DFT results

crystal & symmetry & case & theory & remark & Lu 4d core-level binding energy shift relative to substitutional Lu on the Hf site in charge state -1 [eV] \\
\hline
monoclinic hafnium oxide & P2₁/c, #14 & (Si_Hf + Lu_Hf) complex, charge -1, atom: Lu with 7 O at 2.12 to 2.32 Å, part of the defect & HSE06 ΔSCF on r2SCAN geometries & such values missed their lab check, which had only other elements & 0.43 \\